Simulation summary

compound & space group & system & observed & functional & remark & formation energy [eV atom⁻¹] \\
\hline
CuGeSiP3 & Cc & - & - & HSE06 & doubtful: it includes the strain energy of another functional's geometry & -0.19 \\
O6 Sb2 Sn1 & #15 & - & - & mBEEF & - & -1.49 \\
Bi2 Se9 Y4 & #2 & - & - & HSE06+D3(BJ) & doubtful: it includes the strain energy of another functional's geometry & -1.56 \\
Al1 O8 Ta2 Ti1 & #3 & - & - & r2SCAN & doubtful: it includes the strain energy of another functional's geometry & -3.19 \\
Rh1 Ru7 & #225 & - & - & HSE06 & doubtful: it includes the strain energy of another functional's geometry & 0.11 \\
Sn6Se5Te & P-3m1 & - & - & PBEsol & - & -0.42 \\
Al3 Co1 Ni1 & #156 & - & - & r2SCAN & - & -0.51 \\
C1 Cr1 Ti1 Zr1 & #187 & - & - & PBEsol & - & -0.11 \\
CaAgZnSi2 & I-4m2 & - & - & HSE06 & - & -0.30 \\
Br1 C1 F3 & #36 & - & - & LDA & doubtful: it includes the strain energy of another functional's geometry & -1.53 \\
Cd2 Mg1 O4 Sn1 & #44 & - & - & LDA & doubtful: it includes the strain energy of another functional's geometry & -1.44 \\
Al7 Au2 Y3 & #166 & - & - & PET-MAD-S 1.6 (machine-learned potential) & - & -0.64 \\
In3GaS4 & P3m1 & - & - & r2SCAN+D4 & - & -0.74 \\
Co5Ag3 & Pmm2 & - & - & AM05 & doubtful: it includes the strain energy of another functional's geometry & 0.45 \\
HfZr7C4N & R3m & - & - & r2SCAN & - & -1.04 \\
As4 B1 In4 Sb1 & #160 & - & - & MACE-MPA-0 (machine-learned potential) & - & 0.07 \\
Al1 Ca6 Ga1 O2 & #225 & - & - & HSE06 & doubtful: it includes the strain energy of another functional's geometry & -1.34 \\
LuSe2 & Pma2 & - & - & PET-OMAD-S (machine-learned potential) & - & -1.33 \\
Ac2 K1 Os1 Se6 & #225 & - & - & HSE06 & doubtful: it includes the strain energy of another functional's geometry & -0.91 \\
Ge1 Se1 & #51 & - & Ge1 Se1 (Pnma): formation enthalpy = -50.3 kJ/mol, or -0.26066 eV/atom (298.15 K) & mBEEF & doubtful: it includes the strain energy of another functional's geometry & -0.20 \\
C4 Ta3 Ti1 & #221 & - & - & r2SCAN & - & -0.85 \\
As1 K3 P2 & #15 & - & - & MACE-MPA-0+D3(BJ) (machine-learned potential) & - & -0.31 \\
Hf3PdCoPtAl3 & P-6 & - & - & LDA & doubtful: it includes the strain energy of another functional's geometry & -0.81 \\
O3-LiCrO$_{2}$ & - & magnetic ordering: ferromagnetic & - & r2SCAN & doubtful: it includes the strain energy of another functional's geometry & -2.44 \\
N5 Nb1 Ta3 & #8 & - & - & vdW-DF-cx & doubtful: it includes the strain energy of another functional's geometry & -1.55 \\
C4 Mo1 Ta3 & #221 & - & - & LDA & doubtful: it includes the strain energy of another functional's geometry & -0.48 \\
In5 Te6 & #12 & - & - & MACE-MPA-0 (machine-learned potential) & - & -0.32 \\
As1 Ba1 Bi1 Mg2 & #8 & ordering with Cm symmetry, 61% of pairs unlike & - & r2SCAN & - & -0.95 \\
Ni3 Pt5 & #166 & - & - & SevenNet-0 (machine-learned potential) & - & -0.01 \\
Fe1 V3 & #223 & - & - & PBEsol & - & -0.21 \\
Ca2 Hf1 Sb4 Zr1 & #10 & - & - & PBEsol & - & -0.79 \\
Pd2AuTe6 & P-31m & - & - & HSE06 & - & -0.27 \\